Task: estimate the DFT-r2SCAN result for ZrTi3N4 (Pm-3m).
Answer: net magnetization 0.0 Bohr magnetons per atom

Task: estimate the DFT-HSE06 result for Sc2GaTiO6 (R-3).
Answer: net magnetization 0.0 Bohr magnetons per atom

Task: estimate the r²SCAN+U result for CrO (Cccm).
Answer: net magnetization 0.0 Bohr magnetons per atom

Task: estimate the DFT-r2SCAN result for BaSr₅As₃ (P1̄) (remark: the magnetic order is undecided).
Answer: net magnetization 0.2 Bohr magnetons per atom

Q: What does r²SCAN+U+rVV10 give for FeTa₃O₆F₆ (P2₁/c) (remark: the magnetic order is undecided)?
A: The net magnetization is 0.0 Bohr magnetons per atom.

Q: What does DFT-r2SCAN give for Zr₄Sb₃ (I4̄3d)?
A: The net magnetization is 0.0 Bohr magnetons per atom.

Task: estimate the r²SCAN+U result for Ni₃Fe₆TeO₁₅ (R3).
Answer: net magnetization 0.1 Bohr magnetons per atom

Task: estimate the r²SCAN+rVV10 result for VSb (P4/nmm).
Answer: net magnetization 0.0 Bohr magnetons per atom